DFT results

S (P32)
functional: r2SCAN+D3(BJ)
unit-cell parameter a: 7.559 Å
unit cell dimension c: 4.367 Å

ordered TaSi0.5Ge1.5 (Amm2, orthorhombic)
functional: HSE06 hybrid DFT
volume per atom: 16 Å^3/atom